DFT results

r2SCAN meta-GGA gives Li4Pt3Si (space group R32) a formation energy of -0.75 eV/atom.
r2SCAN meta-GGA gives Y4Pt9Al24 (space group P-1) a states at the Fermi level of 0.19 per eV per atom.
r2SCAN meta-GGA gives LiGdSi2 (space group Pnma) a mean Bader charge (Li) of 0.84 e, a mean Bader charge (Gd) of 1.47 e and a mean Bader charge (Si) of -1.16 e.
GW (G₀W₀@r2SCAN) gives Cu2BeSiTe4 (space group I-42m) a quasiparticle weight at valence top of 0.73 and a quasiparticle weight at conduction bottom of 0.76.